CuS2O5 (C2/c) by r2SCAN+rVV10 → frequency of the highest phonon mode 1123 cm^-1, highest long-wavelength LO phonon frequency ω_LO 1120 cm^-1, phonon band center 429 cm^-1, Debye temperature Θ_D based on the mean phonon frequency ⟨ω⟩ 822 K, largest phonon DOS gap 335 cm^-1, ZPVE 79.7 meV per atom
thallium tin fluoride Tl2SnF6 (P-3m1) by r2SCAN → frequency of the highest phonon mode 575 cm^-1, highest long-wavelength LO phonon frequency ω_LO 575 cm^-1, phonon band center 207 cm^-1, Debye temperature Θ_D based on the mean phonon frequency ⟨ω⟩ 397 K, largest phonon DOS gap 170 cm^-1, ZPVE 38.5 meV per atom